Computed values

Compound	Space group	System	Theory	Remark	Formation enthalpy [eV]
indium gallium aluminum nitride (In<sub>2</sub>GaAl<sub>3</sub>N<sub>6</sub>)	Cm	neutral indium vacancy (VIn) (site 2 of 2), 36-atom supercell, referenced to the pure elements	DFT (PBEsol)	-	6.0
wurtzite GaN	P6<sub>3</sub>mc	neutral fluorine in an interstitial position (F<sub>i</sub>), 36-atom cell, N-rich growth conditions	DFT-LDA	doubtful: it includes the strain energy of another functional's geometry	0.4
Co-Cu-Al compound CoCu<sub>2</sub>Al<sub>3</sub>	P4/mmm	neutral aluminum vacancy (VAl) (next to 6 Al and 8 Cu), 24-atom supercell, referenced to the pure elements	DFT (PBEsol)	-	1.0
ScAlCS	Pmm2	neutral sulfur vacancy (VS), 32-atom supercell, referenced to the pure elements	PET-OMat-S (machine-learned potential)	-	3.7
molybdenum iridium oxide (Mo<sub>3</sub>IrO<sub>8</sub>)	R-3	neutral oxygen self-interstitial (O<sub>i</sub>), 24-atom supercell, referenced to the pure elements	r2SCAN meta-GGA	doubtful: it includes the strain energy of another functional's geometry	1.4
Cu-Au compound CuAu<sub>7</sub>	Fm-3m	neutral nitrogen in an interstitial position (N<sub>i</sub>), 32-atom cell, Au-rich growth conditions	r2SCAN meta-GGA	-	3.1
ordered Hf<sub>0.75</sub>Zr<sub>0.25</sub>O<sub>2</sub>	Amm2	neutral oxygen vacancy (VO) (site 4 of 6), 24-atom supercell, referenced to the pure elements	SevenNet-l3i5 (machine-learned potential)	-	6.2
GeSiO4	P21212	neutral Si vacancy, 24-atom cell, from the pure elements	MACE-MPA-0 (machine-learned potential)	-	12.8